Simulation summary

NaCl-type yttrium bismuthide / isotropic Eliashberg theory in PBEsol / T_c (isotropic Migdal–Eliashberg) 0.0 K
Be₂NiLi (Fm3̄m) / DFT-r2SCAN / mean atomic volume 9 Å^3/atom
SrLiP (P6₃/mmc) / r2SCAN+rVV10 (remark: with a line 96% as strong at 170 cm⁻¹) / strongest IR peak wavenumber 134 1/cm
BiBa₂SbBr₂ (P4̄m2) / r2SCAN+rVV10 / principal component of the electric field gradient at the bismuth nucleus -138.59 10²¹ V/m² / Bi quadrupolar asymmetry parameter η_Q 0.00 / highest pure quadrupole resonance frequency of bismuth-209 235.7 MHz
Pt₂Cs₃Ge₂Br (F4̄3m) / r2SCAN+rVV10 / ΔE_f -0.6 eV/atom
Sn₂Li₅Na (R3m) / DFT-r2SCAN / solar absorptance of a flat surface 51 % / LSPR quality factor −ε′/ε″ (λ = 633 nm) 0.00 / optical reflectivity at a wavelength of 633 nm 33 % / reflectivity difference ΔR between polarisations at λ = 633 nm 31 points / ratio of the second-largest to the largest principal plasma energy 0.80
D022 NbPd3 (I4/mmm) / r2SCAN, from the Fermi surface / average unscreened plasma frequency 4.53 eV
VAuLi₂S₄ (P4̄2m) / DFT-r2SCAN / crystal density 3.20 g cm⁻³ / energy relative to competing phases 42 meV atom⁻¹ / energy of cohesion 3.84 eV/atom
HgLi₆ (R3̄) / DFT-r2SCAN / mean atomic volume 18 Å^3/atom
Ru₂NdSi₂ (I4/mmm) / PBEsol, Reuss's bound at 300 K / Reuss lower bound on the bulk modulus at T = 300 K from GGA-PBEsol 142 GPa
lithium metavanadate (LiVO₃) (R3c) / DFT-PBE / mean atomic volume 10 Å^3/atom
Au₂Pd (Immm) / DFT-PBEsol / ω_log 12.5 meV / product λ⟨ω²⟩ of EPC constant and mean square phonon frequency 17 meV²